Computed values

BeGa2O4 (P2_1/m), temperature: 300; Boltzmann equation in PET-MAD, on a structure that the potential relaxed and DFT didn't; off-diagonal share of the lattice thermal conductivity at 300 K in an MLIP-based BTE calculation: 1.39 %; proportion of heat-carrying phonon scattering due to 4-phonon interactions at 300 K (Peierls-Boltzmann equation, machine-learning force field): 8.4 %; phonon mean free path at 50% cumulative lattice thermal conductivity at 300 K (BTE, machine-learning potential): 36.4 nm; lattice thermal conductivity κ_a at 300 K (Boltzmann transport, ML potential): 13.71 W/(m K); lattice thermal conductivity along the b axis at 300 K from the Boltzmann transport equation with a machine-learning potential: 32.15 W/(m K); lattice contribution to the c-axis thermal conductivity at 300 K from Boltzmann transport theory with a machine learning potential (MLP): 12.44 W/(m K)
ZnRh2O4 (Fd-3m), temperature: 300; Boltzmann equation in PET-MAD, on a structure that the potential relaxed and DFT didn't; off-diagonal share of the lattice thermal conductivity at 300 K in an MLIP-based BTE calculation: 1.04 %; proportion of heat-carrying phonon scattering due to 4-phonon interactions at 300 K (Peierls-Boltzmann equation, machine-learning force field): 6.8 %; phonon mean free path at 50% cumulative lattice thermal conductivity at 300 K (BTE, machine-learning potential): 146.1 nm; lattice thermal conductivity κ_a at 300 K (Boltzmann transport, ML potential): 46.03 W/(m K); lattice thermal conductivity along the b axis at 300 K from the Boltzmann transport equation with a machine-learning potential: 46.03 W/(m K); lattice contribution to the c-axis thermal conductivity at 300 K from Boltzmann transport theory with a machine learning potential (MLP): 46.03 W/(m K)